Computed values

monoclinic hafnium oxide (No. 14), Sn substituting for Hf paired with C substituting for O, charge -1, spin 1/2, on the O site with 4 Hf at a mean 2.20 Å, about C1 symmetry, nucleus: O with 4 Hf at 2.14 to 2.23 Å, 2.73 Å from the atom with the most spin; r2SCAN on HSE06 geometries (remark: this charge is never the stable one; in a test radical the isotropic part was over 25% off the all-electron value); ¹⁷O isotropic hyperfine coupling constant: -8.36 MHz; axial component of the ¹⁷O hyperfine tensor, (A∥ − A_iso)/2: -4.15 MHz
OH-terminated α-cristobalite SiO2(101) with 4.9 OH nm⁻² as single silanols, reaction O-SiCl3* + H2O + pyridine → O-SiCl2(OH)* + pyridine·HCl (co-reactant's ligand exchange; following O-H* + SiCl4 → O-SiCl3* + HCl; the grafted Si is bonded to one O of the surface), 1.63 nm² surface cell; r2SCAN+rVV10 (remark: not checked against measurements); coadsorption energy of both molecules in the pre-reaction state, negative when bound: -1.73 eV; net energy change from isolated reactants to isolated products: -0.76 eV; energy of reaction ΔEr at the most favourable site studied (reactants and products both separated): -1.03 eV; reaction energy ΔE from non-interacting reactants to adsorbed products, desorption not included: -2.26 eV; desorption energy of the gas-phase product: 1.50 eV